selenate jarosite KFe₃(SeO₄)₂(OH)₆ / r²SCAN+U / phonon free energy at 50 K 126 meV atom⁻¹ / phonon free energy at 100 K 125 meV atom⁻¹ / phonon free energy at 200 K 117 meV atom⁻¹ / phonon free energy at 298 K 103 meV atom⁻¹ / phonon free energy at 600 K 31 meV atom⁻¹ / phonon free energy at 1000 K -115 meV atom⁻¹
Na₄Al₃Ge₃O₁₂I (P4̄3n) / r²SCAN / phonon free energy at 50 K 72 meV atom⁻¹ / phonon free energy at 100 K 70 meV atom⁻¹ / phonon free energy at 200 K 59 meV atom⁻¹ / phonon free energy at 298 K 40 meV atom⁻¹ / phonon free energy at 600 K -51 meV atom⁻¹ / phonon free energy at 1000 K -225 meV atom⁻¹
Cd₅ZnO₆ (C2/m) / r²SCAN / phonon free energy at 50 K 43 meV atom⁻¹ / phonon free energy at 100 K 40 meV atom⁻¹ / phonon free energy at 200 K 25 meV atom⁻¹ / phonon free energy at 298 K 1 meV atom⁻¹ / phonon free energy at 600 K -115 meV atom⁻¹ / phonon free energy at 1000 K -326 meV atom⁻¹
NaPb₂AcSe₄ (I4/mmm) / r²SCAN+rVV10 / phonon free energy at 50 K 16 meV atom⁻¹ / phonon free energy at 100 K 8 meV atom⁻¹ / phonon free energy at 200 K -24 meV atom⁻¹ / phonon free energy at 298 K -67 meV atom⁻¹ / phonon free energy at 600 K -245 meV atom⁻¹ / phonon free energy at 1000 K -540 meV atom⁻¹